Calculated properties

r²SCAN predicts that As substituting for Se (site 1 of 2) in Hg4SSe3 (space group Pmn21) (1 in 12) has a unit-cell edge length a of 8.647 angstrom, a unit-cell edge length b of 7.449 angstrom, a unit cell dimension c of 7.096 angstrom, an average bond length at the dopant site (4 nearest neighbors) of 2.562 angstrom and a per-atom volume change ΔV/V0 of -0.375 %.